Within PET-OMAD-S (machine-learned potential), TiNb$_{2}$CN$_{2}$ (space group P3m1, #156) is found to have a shear modulus (VRH average) of 140.0 GPa, a Young's modulus E in the Hill approximation of 359.9 GPa, a C$_{11}$ of 461.7 GPa, a C$_{12}$ of 156.4 GPa, a C$_{13}$ of 216.5 GPa and a C$_{33}$ of 417.5 GPa.
Within MACE-MPA-0 (machine-learned potential), MnFe$_{2}$Pt$_{3}$Ni$_{6}$ (space group Pmm2, #25) is found to have a shear modulus (VRH average) of 96.94 GPa, a Young's modulus E in the Hill approximation of 251.4 GPa, a Voigt-Reuss-Hill Poisson ratio ν$_{VRH}$ of 0.297, a polycrystalline longitudinal elastic wave velocity v$_{l}$ of 5.264 km s⁻¹, an isotropic aggregate V$_{S}$ of 2.830 km s⁻¹ and a Θ$_{D}$ (elastic) of 404.0 K.
Within MACE-MPA-0 (machine-learned potential), HfZrTiSe$_{6}$ (space group P3m1, #156) is found to have a shear modulus (VRH average) of 39.57 GPa, a Young's modulus E in the Hill approximation of 102.8 GPa, a C$_{11}$ of 213.1 GPa, a C$_{12}$ of 54.35 GPa, a C$_{13}$ of 34.25 GPa and a C$_{33}$ of 124.7 GPa.
Within Stillinger-Weber (force field), CdHg$_{2}$Te$_{3}$ (space group Cm, #8) is found to have a shear modulus (VRH average) of 16.15 GPa and a Young's modulus E in the Hill approximation of 42.99 GPa.